Neutral antisite Rb on the K sublattice in RbK₂Bi (space group Fm3̄m, No. 225) (32-atom supercell, elemental reference states) was studied in r2SCAN+D3(BJ), where its defect formation enthalpy ΔH$_{f}$ equals 0.1 eV.
Within DFT (PBEsol), neutral Ga on the C site (site 1 of 2) in Hf$_{8}$Ga$_{2}$C$_{3}$N$_{3}$ (space group P$\bar{3}$m1) (relative to the pure elements, supercell of 48 atoms) is found to have a defect formation enthalpy ΔH$_{f}$ of 4.5 eV.
Within r2SCAN+rVV10, a neutral vacancy on the S sublattice in Li$_{2}$Cu$_{2}$TiS$_{4}$ (space group I$\bar{4}$2m) (relative to the pure elements, supercell of 36 atoms) is found to have a defect formation enthalpy ΔH$_{f}$ of 4.3 eV.
Within PET-OMat-S (machine-learned potential), neutral Hf on the Nb site in Hf$_{3}$NbC$_{2}$Si$_{2}$ (space group P3m1) (relative to the pure elements, supercell of 32 atoms) is found to have a defect formation enthalpy ΔH$_{f}$ of -0.5 eV.
A neutral vacancy on the Ge sublattice (site 11 of 12) in ordered Sn$_{0.0625}$Ge$_{0.75}$Si$_{0.1875}$ (space group P3m1) (relative to the pure elements, supercell of 64 atoms) was studied in DFT (PBEsol) (remark: doubtful), where its defect formation enthalpy ΔH$_{f}$ equals 2.2 eV.
A neutral Se vacancy in YSeF (space group P4/nmm) (24-atom cell, from the pure elements) was studied in DFT-LDA (remark: doubtful: it includes the strain energy of another functional's geometry), where its defect formation enthalpy ΔH$_{f}$ equals 4.4 eV.
Within r2SCAN meta-GGA, a neutral vacancy on the Al sublattice in Sr$_{3}$Ga$_{3}$Al$_{2}$ (space group P2$_{1}$/m) (relative to the pure elements, supercell of 32 atoms) is found to have a defect formation enthalpy ΔH$_{f}$ of 1.5 eV.
A neutral Ta vacancy (site 1 of 2) in Ta2W2S3Se5 (space group Pm) (24-atom cell, from the pure elements) was studied in HSE06+D3(BJ) (remark: doubtful: it includes the strain energy of another functional's geometry), where its defect formation enthalpy ΔH$_{f}$ equals 4.9 eV.
A neutral N self-interstitial in SrHf$_{3}$N$_{4}$ (space group P6$_{3}$/mmc) (relative to the pure elements, supercell of 48 atoms) was studied in DFT (PBEsol), where its defect formation enthalpy ΔH$_{f}$ equals 2.1 eV.
A neutral vacancy on the Nb sublattice (site 5 of 5) in ordered Ta$_{0.125}$Nb$_{0.875}$As$_{0.125}$P$_{0.875}$ (space group P2) (relative to the pure elements, supercell of 32 atoms) was studied in DFT (PBEsol), where its defect formation enthalpy ΔH$_{f}$ equals 4.9 eV.
Within r2SCAN meta-GGA, a neutral Si self-interstitial in Sr$_{2}$MgPd$_{4}$Si$_{3}$ (space group P$\bar{4}$m2) (relative to the pure elements, supercell of 40 atoms) is found to have a defect formation enthalpy ΔH$_{f}$ of 1.3 eV.
A neutral vacancy on the Te sublattice (site 5 of 6) in CdHg$_{5}$Te$_{6}$ (space group P3m1) (relative to the pure elements, supercell of 36 atoms) was studied in r2SCAN meta-GGA, where its defect formation enthalpy ΔH$_{f}$ equals 1.5 eV.
Within PET-MAD-S 1.6 (machine-learned potential), neutral Pd on the Sn site (8-fold site) in BaPdSn$_{3}$ (space group I4mm) (relative to the pure elements, supercell of 25 atoms) is found to have a defect formation enthalpy ΔH$_{f}$ of 0.4 eV.
A neutral Nb interstitial in Nb3Ni5Sb5 (space group C2) (26-atom cell, from the pure elements) was studied in r2SCAN+rVV10, where its defect formation enthalpy ΔH$_{f}$ equals 1.0 eV.
A neutral Pt vacancy in RhPtAl2 (space group Cmmm) (32-atom cell, from the pure elements) was studied in DFT (PBEsol), where its defect formation enthalpy ΔH$_{f}$ equals 1.8 eV.
Within r2SCAN meta-GGA, neutral H at an interstitial site in Ag$_{4}$Al$_{3}$ (space group R3) (28-site supercell, μ_Ag at the Ag-rich limit) is found to have a defect formation enthalpy ΔH$_{f}$ of 0.8 eV.
Within DFT (PBEsol), neutral Mn on the Ni site (site 2 of 5) in MnNi$_{14}$As (space group P4/mmm) (relative to the pure elements, supercell of 32 atoms) is found to have a defect formation enthalpy ΔH$_{f}$ of -0.3 eV.
Within r2SCAN+SOC, a neutral C interstitial in CaLa4Se5 (space group I4/m) (30-atom cell, from the pure elements) (remark: doubtful: it includes the strain energy of another functional's geometry) is found to have a defect formation enthalpy ΔH$_{f}$ of 1.7 eV.
Within DFT (PBEsol), a neutral vacancy on the Al sublattice (14-fold site) in Ru$_{2}$PtAl$_{3}$ (space group Cmmm) (relative to the pure elements, supercell of 24 atoms) is found to have a defect formation enthalpy ΔH$_{f}$ of 4.5 eV.
Within r2SCAN+D3(BJ)-ATM, a neutral vacancy on the Y sublattice in Y$_{4}$PdGa$_{12}$ (space group Im$\bar{3}$m) (relative to the pure elements, supercell of 34 atoms) (remark: doubtful) is found to have a defect formation enthalpy ΔH$_{f}$ of 3.6 eV.
A neutral vacancy on the Mo sublattice (next to 8 Ge and 2 Si) in ordered MoSi$_{0.5}$Ge$_{1.5}$ (space group Cm) (relative to the pure elements, supercell of 36 atoms) was studied in HSE06 hybrid DFT (remark: doubtful: it includes the strain energy of another functional's geometry), where its defect formation enthalpy ΔH$_{f}$ equals 3.1 eV.
Within PET-OMat-S (machine-learned potential), a neutral vacancy on the Pd sublattice (site 1 of 3) in Yb$_{3}$Pd$_{4}$ (space group R$\bar{3}$) (28-site supercell, μ_Pd at the Pd-rich limit) is found to have a defect formation enthalpy ΔH$_{f}$ of 1.6 eV.
A neutral vacancy on the Ba sublattice (site 1 of 2) in Ba$_{3}$Ti$_{2}$MoO$_{9}$ (space group P$\bar{3}$m1) (relative to the pure elements, supercell of 30 atoms) was studied in DFT (PBEsol), where its defect formation enthalpy ΔH$_{f}$ equals 4.8 eV.
Within DFT (PBEsol), neutral C at an interstitial site in TiV$_{4}$Cr (space group C2/m) (relative to the pure elements, supercell of 24 atoms) is found to have a defect formation enthalpy ΔH$_{f}$ of -1.3 eV.
Neutral Si on the Co site in TiCoSi (space group P4/nmm) (relative to the pure elements, supercell of 24 atoms) was studied in DFT-LDA (remark: doubtful: it includes the strain energy of another functional's geometry), where its defect formation enthalpy ΔH$_{f}$ equals 0.5 eV.
Within HSE06+D3(BJ), a neutral vacancy on the S sublattice in AlPS$_{2}$Se$_{2}$ (space group P222) (relative to the pure elements, supercell of 24 atoms) (remark: doubtful: it includes the strain energy of another functional's geometry) is found to have a defect formation enthalpy ΔH$_{f}$ of 2.3 eV.
A neutral B self-interstitial in Mn$_{2}$Rh$_{6}$B (space group Fm$\bar{3}$m) (relative to the pure elements, supercell of 36 atoms) was studied in SevenNet-l3i5 (machine-learned potential), where its defect formation enthalpy ΔH$_{f}$ equals -0.3 eV.
Within DFT (PBEsol), neutral H at an interstitial site in Ba$_{3}$Cu$_{3}$Si$_{2}$ (space group R$\bar{3}$m) (relative to the pure elements, supercell of 32 atoms) is found to have a defect formation enthalpy ΔH$_{f}$ of -0.1 eV.
A neutral vacancy on the Nb sublattice (site 3 of 3) in Nb$_{5}$Pt$_{4}$Cu (space group P4/mmm) (relative to the pure elements, supercell of 40 atoms) was studied in r2SCAN+SOC (remark: doubtful: it includes the strain energy of another functional's geometry), where its defect formation enthalpy ΔH$_{f}$ equals 2.4 eV.
A neutral Zn-on-Ge antisite in Cu2ZnGeS2Te2 (space group Fmm2) (32-atom cell, from the pure elements) was studied in WC (remark: doubtful: it includes the strain energy of another functional's geometry), where its defect formation enthalpy ΔH$_{f}$ equals -0.6 eV.
A neutral Zn vacancy (site 1 of 3) in MgZn3O4 (space group P21/m) (32-atom cell, from the pure elements) was studied in PBEsol+D3(BJ) (remark: doubtful: it includes the strain energy of another functional's geometry), where its defect formation enthalpy ΔH$_{f}$ equals 4.7 eV.
Within DFT (PBEsol), a neutral vacancy on the Cu sublattice in CuSbSe (space group Pnma) (relative to the pure elements, supercell of 24 atoms) (remark: doubtful) is found to have a defect formation enthalpy ΔH$_{f}$ of 0.1 eV.